Compound  Space group  Case  Functional  Result
C54 titanium disilicide  Fddd, orthorhombic  Hf_{Ti}, 1-in-12 replacement  PBE  a 4.825 angstrom; unit-cell edge length b 8.292 angstrom; lattice constant c 8.603 angstrom; average distance from the impurity site to the 10 nearest atoms 2.741 angstrom; ΔV/V (per-atom volumes) 1.302 %
cadmium aluminate  I41/amd, tetragonal  -  PBE  a 5.994 angstrom; lattice constant c 8.476 angstrom